First-principles data

r2SCAN with semicore states gives a Zn atom (bonded to 4 O at 1.93 to 2.08 Å) in a-InGaZnO4 obtained at a quenching rate of 270 K ps⁻¹ (defect-free, melt-quenched sample 4) (remark: such values missed their lab check; a learned potential made the glass) a ⁶⁷Zn quadrupolar coupling constant C_Q of -19.8 MHz.
rev-vdW-DF2 gives Ru(C2H5) adsorbed on the Ru (10-11) facet a Bader charge on the adsorbate (net) of 0.02 e, a change in work function due to adsorption of one adsorbate per 0.93 nm² of -0.51 eV and a highest harmonic wavenumber of the adsorbate of 3014 cm⁻¹.
r2SCAN+rVV10 predicts that a full inhibitor layer of aniline (bound by aniline + Cl* → C6H6N* + HCl) on α-cristobalite SiO2(101) surface with 4.9 Cl atoms per nm² (grafting density 4.9 molecules/nm², 1.63 nm² simulation cell) (remark: this layer may not form) has an average nitrogen–silicon distance for the bonds that attach the adsorbate to the surface of 1.71 angstrom, an average Bader partial charge of the largest surface-bound fragment of a molecule of -0.80 e and a change in the cell's dipole moment from the uninhibited surface (positive if its positive end points outward) of 0.87 e Å.
RPBE-D3//r2SCAN+rVV10 gives MoO2Cl2 on the Si(100)-(2×1):F surface, one F on every dimer atom (associative (non-dissociative) adsorption at 0.85 nm⁻²) (remark: not checked against measurements; a bond of the surface opens) an energy of adsorption, negative when adsorption is favorable of -0.43 eV.
r2SCAN+rVV10 predicts that polar orthorhombic HfO2 (space group Pca2_1) with 6.25% of the cations replaced by Sc and 6.25% by Ta (zero stress, single Hf28Sc2Ta2O64 SQS, homogeneous polarization switching via Pbcm, O ions crossing the cation planes) has a mean anion–cation relative displacement of 0.687 angstrom and a Z* of an anion averaged over its travel of -2.04 e.
transition-state theory with Eckart tunneling on PBE0-D3(BJ)//ωB97X-D3(BJ) gives the gas-phase silylation reaction VOCl3 + SiH4 → VO(SiH3)Cl2 + HCl (remark: not checked against measurements) a log10 rate constant (cm3 molecule-1 s-1, 100 °C, high-P limit) of -32.8, a log10 rate constant (cm3 molecule-1 s-1, 200 °C, high-P limit) of -28.5, a log10 rate constant (cm3 molecule-1 s-1, 300 °C, high-P limit) of -25.6 and a log10 rate constant (cm3 molecule-1 s-1, 400 °C, high-P limit) of -23.6.
one-shot HSE06 on r2SCAN+rVV10 orbitals and geometries gives a free-standing (010) film of 6 cation layers cut from monoclinic (P21/c) HfO2 (with 4 H2O taken up on each face per 26 Å² cell) (remark: not checked against measurements; some molecules are loosely bound and turn easily; sensitive to the arrangement of H; the k-mesh can miss a band edge) a VBM depth below the mean vacuum level of the two faces of 6.43 eV, an electron affinity averaged over both surfaces of 0.83 eV and a theoretical band gap (counting any surface states) of 5.60 eV.
B3LYP-D4/C-PCM gives the second intermediate in the aqueous cleavage of the Si-F bond of Si(OH)F2-F by water (3 further explicit waters, in pure water, associative path; at this point: adduct) an interatomic distance r(Si-F) for the bond to the departing group of 1.704 angstrom.